DFT results

[SevenNet-0 (machine-learned potential)] Cd3Hg2S4Te [R3m], +2.25% biaxial strain in the (10-10) plane: strain energy = 5.069 meV atom⁻¹, average of the two in-plane principal stresses (tension taken as positive) = 1.263 GPa